DFT results

## an isolated pair of neutral H and Ne atoms, lowest electronic state found, relative to the separate atoms
scalar-relativistic r²SCAN results
remark: not checked against measurements
potential energy of interaction with the atoms 0.05 Å apart: 2137.3 eV
potential energy of interaction with the atoms 0.07 Å apart: 1381.1 eV
potential energy of interaction with the atoms 0.1 Å apart: 842.6 eV
potential energy of interaction with the atoms 0.125 Å apart: 603.6 eV
potential energy of interaction with the atoms 0.15 Å apart: 450.0 eV
potential energy of interaction with the atoms 0.2 Å apart: 267.8 eV